Calculated properties

crystal	space group	case	observed	functional	γ_surf [J/m²]
BaCd₁₁	No. 141	(1 1 0) surface	-	r2SCAN	0.71
AgCu2AsSe4	I-42m	(102) surface	-	r2SCAN+rVV10	0.43
Cs₂HgIBr₃	No. 11	(0 0 1) surface	-	r2SCAN	0.10
nordenskiöldine (CaSn(BO₃)₂)	-	(11-26) surface	-	r2SCAN	1.01
K4Hf5O12	P-3m1	(11-22) surface	-	r2SCAN	1.09
Ba₂Mg₂Al₁₅	No. 166	(01-12) surface	-	r2SCAN+rVV10	0.87
inverse spinel Zn₂SnO₄	No. 95	(0 0 1) surface	-	r2SCAN	1.22
SnGe₇	No. 215	(2 1 0) surface	-	r2SCAN	1.01
Ta₈Zn	No. 139	(1 0 0) surface	-	r2SCAN+rVV10	2.89
AuIn₃	No. 86	(1 0 0) surface	-	r2SCAN	0.46
BaCaGdNbO₆	No. 16	(0 1 0) surface	-	r2SCAN	1.05
GdNi₂Sn₂	No. 129	(0 0 1) surface	-	r2SCAN	1.28
CsLu₂Cu₃Se₅	No. 63	(0 0 1) surface	-	r2SCAN	0.35
Ti₆Sn₂N	No. 164	(02-21) surface	-	r2SCAN	1.71
SrCuF4	I4/mcm	(112) surface	-	r2SCAN+U+rVV10	0.70
BaNiTeO₆	No. 149	(11-21) surface, no spin	-	r2SCAN	1.29
Ca₂GaSbO₆	No. 148	(01-12) surface	-	r2SCAN	1.37
MgZr₂Ga₂	No. 127	(1 0 0) surface	-	r2SCAN	1.66
wurtzite GaAs	No. 186	(10-13) surface	GaAs (zinc-blende, F-43m): surface energy 0.86 J/m² ((110) face)	r2SCAN+rVV10	0.93
ScPt₂In₇	No. 139	(1 0 3) surface	-	r2SCAN	0.87
Sc₅Si₃	No. 193	(0001) surface	-	r2SCAN+rVV10	1.59
CaSc2O4	Pnma	(100) surface	-	r2SCAN+rVV10	1.54
Hf₄NiIr	No. 97	(3 1 2) surface	-	r2SCAN	2.05
Ni₇PtSi₈	No. 2	(-1 1 1) surface, no spin	-	r2SCAN+rVV10	1.95